Crystal; System; Theory; Remark; Core-level Hf 4f7/2 binding energy (from the vacuum level of the adsorbate-free surface, calibrated to one measured line) [eV]
bare monoclinic HfO2(-111); "surface Hf atom (bonded to 6 O, and to O of the adsorbate; 1.3 Å below the adsorbate-free surface's top heavy atom) beside intact adsorbed EtCOOH, coverage 0.76 per nm²"; PBEsol ΔSCF on r²SCAN+rVV10 geometries; "its lab check passed, but had no case like this; its calibration, in a metal, may not carry over; at best metastable, as a reacted form is lower; a bond of the surface opens; less sure for a transition metal in a compound"; 21.32